First-principles data

- baddeleyite-type HfO2, Be_Hf center, charge -2, C1 symmetry, atom: the defect's Be, with 3 O and 1 Hf as neighbours: r²SCAN largest principal self-force constant with all other atoms frozen 26.0 eV/Å², on-site force constant along the intermediate principal axis (all other atoms fixed) 16.3 eV/Å², self-force constant along the softest principal axis with the rest of the lattice frozen 7.97 eV/Å²
- 4H-SiC, (O_C + C_Si) complex, 4H polytype, charge 0, Cs symmetry, atom: the defect's O, with 3 Si as neighbours: r²SCAN largest principal self-force constant with all other atoms frozen 15.3 eV/Å², on-site force constant along the intermediate principal axis (all other atoms fixed) 15.0 eV/Å², self-force constant along the softest principal axis with the rest of the lattice frozen 9.50 eV/Å²